With GAM, we obtain for Al substituting for Si in PuRh2Si2 (I4/mmm) (1 in 10) (remark: not the ground state) a DOS within ~0.4 eV of EF of 1.484 states/eV per atom, a spin polarization around the Fermi energy of 70.96 %, a net spin magnetic moment per cell of 28.99 μB and a largest atomic spin magnetic moment of 5.309 μB.
With GGA-PBEsol, we obtain for neutral antisite Sc on the Ir sublattice in ScIrBi (#216) (24-atom cell) a DOS within ~0.4 eV of EF of 0.724 states/eV per atom.
Calculations on vanadium on the Ti site in TiCo (#221) (1 in 16) with r²SCAN yield a DOS within ~0.4 eV of EF of 0.600 states/eV per atom, a spin polarization around the Fermi energy of 63.86 %, a net spin magnetic moment per cell of 15.45 μB and a largest atomic spin magnetic moment of 1.393 μB.
Calculations on Co on the Ru site (8-fold site) in Y3NbRu4 (#123) (1 in 16) with r²SCAN+rVV10 yield a DOS within ~0.4 eV of EF of 0.452 states/eV per atom.